At the DFT (PBEsol) level, the (11-20) facet of ordered PbSe0.5Te0.5 in R-3m (6.7-Å-thick slab) shows a vacuum work function of 4.46 eV. According to DFT-LDA, the (11-20) facet of ordered In0.5Ga0.5As in P3m1 (6.2-Å-thick slab) (remark: doubtful: it includes the strain energy of another functional's geometry) has a surface energy γ of 0.64 J/m². At the DFT (r2SCAN) level, a silicon-for-germanium substitution (4-fold site) in lanthanum iridium germanide (LaIrGe3) in I4mm (6.67% Si-doped) shows an a of 4.439 angstrom, a unit-cell edge length c of 10.08 angstrom, a ⟨dNN⟩ (dopant site, 4-fold coordination) of 2.540 angstrom and a relative variation of the volume per atom of -0.609 %. At the LDA+U level, poitevinite (H2CuSO5) shows a magnetization M of 0.11 μB/atom. According to WC, ordered Mg0.5Cd0.5O in P4/mmm (remark: doubtful: it includes the strain energy of another functional's geometry) has an energy of mixing ΔE_mix (reference states: CdO and MgO, both in space group Fm-3m) of 125.5 meV per atom. According to hybrid DFT (HSE06), a 2D form of hafnium titanium sulfide (Hf2TiS6) in C2/m (1L) has an ionization potential (IP) of 6.73 eV. At the PBEsol+D3 level, the (11-20) facet of MgCd2SeTe2 in P3m1 (6.7-Å-thick slab) shows an ionization potential (IP) of 5.51 eV. At the RPBE level, a germanium-for-indium substitution in indium phosphide (InP) (substitution level 1/27) (remark: doubtful) shows a net μ_spin per cell of 0.452 Bohr magnetons and a highest spin moment of any atom of 0.054 Bohr magnetons.